Computed values

formula & space group & case & lab value & method & remark & result \\
\hline
monoclinic In$_2$GaAlP$_4$ & Cm & - & - & PBE+D3 & - & formation energy from the elements -0.36 eV atom⁻¹ \\
WSTe & R3m & - & - & optB88-vdW & - & formation energy from the elements -0.42 eV atom⁻¹ \\
GeBiSbTe4 & R3m & +2% biaxial strain in the (0001) plane, other dimensions held & unstrained GeBiSbTe4 (trigonal, R-3m): band gap 0.2 eV & HSE06 hybrid DFT & doubtful: the step to a band edge, which was taken from another method's bands, may not hold here & calculated direct band gap 0.329 eV \\
orthorhombic Pb$_2$HfSnO$_6$ & Pmm2 & - & - & MACE-MPA-0 (machine-learned potential) & without LO-TO splitting & highest optical phonon frequency at Γ 678 cm⁻¹ \\
monoclinic HfTi$_3$O$_8$ & P2/m & - & - & GFN1-xTB (tight binding) & - & hole effective mass m$_h$* harmonically averaged over directions 0.862 m_e \\
trigonal CdSnS$_2$ & P3m1 & - & - & CHGNet 0.3.0 (machine-learned potential) & - & atomic volume 28.8 Å³ per atom \\
MgCdZn2Te4 & Cm & -0.75% biaxial strain in the (001) plane & - & DFT-LDA & - & atomic volume 30.0 Å³ per atom \\
monoclinic Li$_4$NbCu$_3$O$_8$ & C2/m & ε$_{biax}$ = +4.5% in the (001) plane & - & HSEsol & - & largest local magnetic moment (spin contribution) 1.000 Bohr magnetons \\